{"compound": "substitutional Cl at the O site in a-InGaZnO with In:Ga:Zn = 1:1:2", "method": "DD-PBE0", "remark": "a learned potential made the glass; not checked against measurements; the sites that gave a value needn't be typical", "standard deviation over sites of the Fermi level, counted upwards from the conduction band minimum, at which the ion takes two electrons and parts into a neutral O vacancy and a distant ion (charge +1) [eV]": 0.24}
{"compound": "amorphous gallium zinc oxide (1:5 Ga:Zn) with one O replaced by Cl", "method": "DFT-HSE06", "remark": "a learned potential made the glass; not checked against measurements", "standard deviation over sites of the Fermi level, counted upwards from the conduction band minimum, at which the ion takes two electrons and parts into a neutral O vacancy and a distant ion (charge +1) [eV]": 0.34}